| compound | space group | system | method | remark | result |
|---|---|---|---|---|---|
| InAl7N8 | Cm, No. 8 | W_i, alloy with ordered site occupancies | HSE06 | a lower state may be missing; a charge may not be stable; a further charge may be stable; this method missed its lab check | max. stable charge state q 6 e |
| rutile titanium dioxide | - | Mg_Ti | DD-RSH-CAM | a further charge may be stable | max. stable charge state q 0.00 e; minimum stable charge state -2 e |
| indium antimonide | - | F_Sb | r²SCAN+rVV10 with HSE06 band edges | a charge may not be stable; a further charge may be stable; this method missed its lab check | max. stable charge state q 2 e; minimum stable charge state 0.00 e |
| 2H-MoS2 | P63/mmc | Ga on Mo's site | HSE06 | not checked against measurements | max. stable charge state q 0.00 e |
| orthorhombic germanium selenide | - | Zn_i | HSE06 | a further charge may be stable; a lower state may be missing; this method missed its lab check | max. stable charge state q 2 e; minimum stable charge state 0.00 e |
| Ge4Se3S | P-1, No. 2 | As_S, alloy with ordered site occupancies | r²SCAN+rVV10 with HSE06 band edges | this method missed its lab check | max. stable charge state q 0.00 e; minimum stable charge state -1 e |
| zinc-blende silicon carbide | - | Mo_Si | r²SCAN with HSE06 band edges | - | max. stable charge state q 2 e; minimum stable charge state 0.00 e |
| 2H-tungsten diselenide | - | Ga_W | HSE06 | not checked against measurements | max. stable charge state q 0.00 e; minimum stable charge state -2 e |
| α-Al2O3 | R-3c | Cu on Al's site | HSE06 | this method missed its lab check | max. stable charge state q 1 e; minimum stable charge state -2 e |
| silicon carbodiimide nitride | Aea2, No. 41 | B_C | r²SCAN with HSE06 band edges | a further charge may be stable; this method missed its lab check | max. stable charge state q 0.00 e; minimum stable charge state -1 e |
| aluminum arsenide | - | N_i | r²SCAN with HSE06 band edges | a lower state may be missing | max. stable charge state q 1 e; minimum stable charge state -3 e |
| rhombohedral antimony telluride | - | Sn_Te, at the 6c position, 3 × Sb at ⟨d⟩ = 3.00 Å | DD-RSH-CAM | a lower state may be missing; a further charge may be stable; this method missed its lab check | max. stable charge state q 0.00 e; minimum stable charge state -2 e |
| sinoite (disilicon dinitride oxide) | - | B_O | HSE06 | a further charge may be stable | max. stable charge state q 3 e; minimum stable charge state -2 e |
| Dy2O3 | Ia-3 | B on O's site | HSE06 | a further charge may be stable | max. stable charge state q 5 e |
| cristobalite-like germanium diselenide | I-42d, No. 122 | Al_Ge | HSE06 | a lower state may be missing; a further charge may be stable; not checked against measurements | max. stable charge state q 1 e; minimum stable charge state -1 e |
| wurtzite ZnO | P63mc | H on O's site | r²SCAN with HSE06 band edges | this method missed its lab check | max. stable charge state q 1 e; minimum stable charge state 0.00 e |
| tetragonal tin monoxide | - | Al_Sn | r²SCAN+rVV10 with HSE06 band edges | this method missed its lab check | max. stable charge state q 1 e; minimum stable charge state 0.00 e |
| MgZn7Se8 | F-43m | Ti on Mg's site, an ordered alloy | DD-RSH-CAM | a further charge may be stable; this method missed its lab check | max. stable charge state q 2 e; minimum stable charge state 0.00 e |
| zinc-blende InP | F-43m | Cd on In's site | HSE06 | not checked against measurements | max. stable charge state q 0.00 e; minimum stable charge state -1 e |
| ordered inverse spinel zinc orthostannate | P4122, No. 91 | Sb_Sn | r²SCAN with HSE06 band edges | a further charge may be stable; this method missed its lab check | max. stable charge state q 1 e; minimum stable charge state 0.00 e |
| alpha-molybdenum ditelluride | - | Si_Te | r²SCAN+rVV10 with HSE06 band edges | - | max. stable charge state q 0.00 e |
| In3AlAs4 | P-43m, No. 215 | Ru_i, alloy with ordered site occupancies | r²SCAN+rVV10 with HSE06 band edges | a lower state may be missing | max. stable charge state q 2 e; minimum stable charge state 0.00 e |
| hafnium oxide | P42/nmc, No. 137 | Sc_Hf | DD-RSH-CAM | this method missed its lab check | max. stable charge state q 1 e; minimum stable charge state -1 e |
| alpha-tellurium dioxide | P41212, No. 92 | P_Te | r²SCAN with HSE06 band edges | this method missed its lab check | max. stable charge state q 1 e; minimum stable charge state -1 e |
| h-boron nitride | - | Fe_B | DD-RSH-CAM | this method missed its lab check | max. stable charge state q 1 e; minimum stable charge state -2 e |
| MgO | Fm-3m | Sb on Mg's site | DD-RSH-CAM | a further charge may be stable | max. stable charge state q 3 e; minimum stable charge state -1 e |
| carbon | Fd-3m, No. 227 | Li_i | HSE06 | the carriers may be the host's own; a lower state may be missing; a further charge may be stable; this method missed its lab check | max. stable charge state q 1 e; minimum stable charge state 0.00 e |
| HZO | Cmmm, No. 65 | Na_Hf | DD-RSH-CAM | - | max. stable charge state q 1 e; minimum stable charge state -3 e |
| gallium arsenide | - | Li_i | r²SCAN with HSE06 band edges | a lower state may be missing | max. stable charge state q 1 e; minimum stable charge state 0.00 e |
| tetragonal BaTiO3 | P4mm | interstitial Ni | r²SCAN with HSE06 band edges | the perfect host is probably unstable at 0 K; a lower state may be missing; a further charge may be stable | max. stable charge state q 4 e; minimum stable charge state 0.00 e |
| rutile tin dioxide | P42/mnm, No. 136 | Ar_i | DD-RSH-CAM | the carriers may be the host's own; a lower state may be missing; this method missed its lab check | max. stable charge state q 2 e; minimum stable charge state 0.00 e |
| 1T-hafnium disulfide | P-3m1, No. 164 | Mg_i | DD-RSH-CAM | a further charge may be stable; a lower state may be missing; this method missed its lab check | max. stable charge state q 2 e; minimum stable charge state 0.00 e |